Computed values

At the HSE06 on r²SCAN geometries level, an O atom (bonded to 3 In and 1 Ga at 1.91 to 2.22 Å) in amorphous-phase InGaZnO<sub>4</sub> (defect-free, melt-quenched sample 4) (remark: such values missed their lab check; a learned potential made the glass) shows a quadrupole coupling C_Q of ¹⁷O of 2.11 MHz.
According to r²SCAN, N on O's site in monoclinic HfO2 (P21/c) (on the O site with 3 Hf neighbours at a mean 2.08 Å, net spin 1 μB at charge +4 and 0 μB at charge +3, in a metastable form at charge +3) (remark: it has rearranged away from the named sites; one charge is never the lowest (negative U); the host also self-traps holes; from an extrapolated curve; such barriers missed their lab check, and real ones can be far lower) has a classical capture barrier from the configuration-coordinate curves (hole capture at charge +3) of 0.11 eV and a Marcus capture barrier (hole capture at charge +3) of 0.10 eV.
According to r²SCAN+rVV10, the etch step (*O)3Sn(OH) + HF(g) → (*O)3SnF + H2O(g) (HF replacing OH; Sn in place of the reacting Si atom) on OH-terminated SiO<sub>2</sub>(101) (α-cristobalite, single silanols, 4.9 OH nm⁻²) (1.63 nm² surface cell) (remark: the saddle covers only a later part of the step; so low a frequency is only rough) has a lower bound on the transition state's imaginary frequency of 92 cm-1.
At the transition-state theory on optB88-vdW//r²SCAN+rVV10 level, tricarbonyl(trimethylenemethane)ruthenium adsorbed on a full inhibitor layer of acetylacetone (enol) (bound by Hacac → C5H7O2* + ½ H2; 2.5 per nm²), less one molecule per cell, on bare Ru(0001) (1.57 nm² cell) (remark: not checked against measurements; it binds more strongly between the inhibitors; with estimated vibrations) shows a Arrhenius activation energy of molecular desorption (250 °C) of 0.74 eV, a log10 of the rate constant of molecular desorption in s⁻¹ (150 °C) of 8.7, a log10 of the rate constant of molecular desorption in s⁻¹ (250 °C) of 10.4 and a log10 of the rate constant of molecular desorption in s⁻¹ (350 °C) of 11.6.
At the r²SCAN level, Pt on Ge's site in diamond-cubic Ge (Fd-3m) (net spin 1 μB at charge -1 and 0 μB at charge -2) (remark: the spin is unsure; one charge would lose its carrier to a band; this method missed its lab check) shows a transition level above valence band (-1/-2) of 0.57 eV and a transition level below conduction band (-1/-2) of -0.12 eV. Experimentally, Ge (Fd-3m) has a defect level above the valence band of 0.2 eV (for Pt, acceptor, second of three levels) and a defect level below the conduction band of 0.2 eV (for Pt, second acceptor level).
At the HSE level, Sn at a substitutional site next to C in an interstitial position in Si (charge +1, spin 1/2, about Cs symmetry, nucleus: Si with 4 Si at 2.31 to 2.36 Å, 3.39 Å from the atom with the most spin, mean of 2 alike) (remark: sensitive to the k-mesh; rough, as it's sensitive to the k-mesh; the isotropic part lacks core polarization) shows an isotropic ²⁹Si hyperfine coupling a of -37.2 MHz and an axial ²⁹Si hyperfine coupling b (A∥ = a + 2b) of -5.73 MHz.